DFT results

Task: estimate the MS1 result for a neutral interstitial H atom (Hᵢ) in ScZr₄N (P-1, #2) (supercell size: 36 atoms, reference: pure elements) (remark: doubtful: it includes the strain energy of another functional's geometry).
Answer: formation energy -1.04 eV